* PtSeTe (P-3m1), Te_i[0], 24-atom cell: DFT-LDA density of states within about 0.4 eV of the Fermi level 0.356 states/eV per atom
* NiAu4Zn3 (P4/mmm), neutral Au vacancy (next to 6 Au, 4 Ni and 4 Zn), 32-atom cell: WC density of states within about 0.4 eV of the Fermi level 0.478 states/eV per atom
* Ga4NiPd2Ca (R-3m), Cu_Pd, 1 in 8: r2SCAN meta-GGA density of states within about 0.4 eV of the Fermi level 0.366 states/eV per atom
* LaRhGa (P4/nmm), Zn substituting for Ga, 1 in 8: r2SCAN+rVV10+SOC density of states within about 0.4 eV of the Fermi level 0.681 states/eV per atom
* Pt3Mo (I4/mmm), V_Pt[0] (site 2 of 2), 36-atom cell: r2SCAN meta-GGA density of states within about 0.4 eV of the Fermi level 0.746 states/eV per atom
* La3MgO (Pm-3m), V_La[0], 40-atom cell: GGA-PBEsol density of states within about 0.4 eV of the Fermi level 0.895 states/eV per atom
* PdLa2As2 (P63/mmc), La_Pd[0], 30-atom cell: optB88-vdW density of states within about 0.4 eV of the Fermi level 0.343 states/eV per atom
* Al4Ga3AuBa2 (P-4m2), Sr_Ba, 1 in 8: GGA-PBEsol density of states within about 0.4 eV of the Fermi level 0.336 states/eV per atom
* Al3Ag7 (P-1): DFT-LDA density of states within about 0.4 eV of the Fermi level 0.266 states/eV per atom
* modified-fluorite RuO2: optB86b-vdW+U density of states within about 0.4 eV of the Fermi level 0.536 states/eV per atom
* HfTaSSe3 (P3m1), neutral S vacancy, 24-atom cell: mBEEF density of states within about 0.4 eV of the Fermi level 0.286 states/eV per atom
* Cu2Y2Te (P-6m2), Fe_Cu (site 2 of 2), 1 in 12: r2SCAN meta-GGA density of states within about 0.4 eV of the Fermi level 0.634 states/eV per atom, spin polarisation near the Fermi level -12.15 %, net spin moment of the cell 2.335 μB, largest spin moment on one atom 2.651 μB
* AlCo2Ta (Fm-3m), Fe_Al, 1 in 8: GGA-PBEsol density of states within about 0.4 eV of the Fermi level 0.666 states/eV per atom, spin polarisation near the Fermi level -12.96 %, net spin moment of the cell 18.6 μB, largest spin moment on one atom 2.701 μB
* Cu3LaBa2O7 (P4mm), C_O (site 3 of 4), 1 in 28: r2SCAN+D4 density of states within about 0.4 eV of the Fermi level 0.388 states/eV per atom
* CoMo6Ti (C2/m), Ti_Mo[0] (next to 2 Co, 10 Mo and 2 Ti), 24-atom cell: HSE06 hybrid DFT density of states within about 0.4 eV of the Fermi level 0.560 states/eV per atom, spin polarisation near the Fermi level 12.86 %, net spin moment of the cell 6.588 μB, largest spin moment on one atom 2.121 μB
* Ti6CN2 (P42/mnm): mBEEF density of states within about 0.4 eV of the Fermi level 0.518 states/eV per atom